a collision-limit estimate on CCSD(T)//PBE0-D3(BJ) gives the gas-phase reaction SnCl3(NHEt) → SnCl3 + NHEt (remark: not checked against measurements) a log10 of an upper bound on the high-pressure rate constant in s⁻¹ (200 °C) of -11.7, a log10 of an upper bound on the high-pressure rate constant in s⁻¹ (300 °C) of -6.2 and a log10 of an upper bound on the high-pressure rate constant in s⁻¹ (400 °C) of -2.4.
a collision-limit estimate on PBE0-D3(BJ) gives the gas-phase reaction YCl2(hmds) → YCl2 + hmds (hmds: bis(trimethylsilyl)amido) (remark: not checked against measurements) a log10 of an upper bound on the high-pressure rate constant in s⁻¹ (200 °C) of -32.5, a log10 of an upper bound on the high-pressure rate constant in s⁻¹ (300 °C) of -23.1 and a log10 of an upper bound on the high-pressure rate constant in s⁻¹ (400 °C) of -16.5.